Calculated properties

Calculations on the reaction cyclo[C(C(C)(CH))CHCHCCHCH]* → CHCHC(C(C)(CH))CHCHC* on Ru(10-11) with optB88-vdW//rev-vdW-DF2 (remark: not checked against measurements) yield a ΔE_rxn (species adsorbed separately) of -0.27 eV. Calculations on the reaction MoO(OH)Cl2* → MoO2Cl2* + H* on Mo(110) with optB88-vdW//rev-vdW-DF2 (remark: this method puts whole depositions too far uphill) yield a ΔE_rxn (species adsorbed separately) of -1.02 eV.